compound & case & method & remark & M–O chain-axis lattice parameter [Å] & lattice parameter along the halide-bridged direction [Å] & metal–metal dimerization (long minus short M–M distance across the halogen bridges) [Å] \\
\hline
2D TiOCl$_{2}$ (monolayer, NbOI$_{2}$ prototype) & relaxed from a polar start & r2SCAN+rVV10 & another form is lower than the polar one & 3.747 & 6.940 & 0.000 \\